Simulation summary

| compound | space group | system | method | ¹⁴N isotropic hyperfine coupling constant [MHz] | ¹⁴N anisotropic hyperfine constant b (A∥ = a + 2b) [MHz] | e²Qq/h (¹⁴N) [MHz] | atomic spin population (Voronoi partitioning) [electrons] |
|---|---|---|---|---|---|---|---|
| wurtzite AlN | P63mc | Mo on Al's site, charge +2, spin 1/2, about Cs symmetry, nucleus: N with 1 Mo at 1.95 Å and 3 Al at 1.96 Å, 1.95 Å from the atom with the most spin | DD-PBE0 on HSE06 geometries | -2.03 | 3.25 | -0.82 | 0.054 |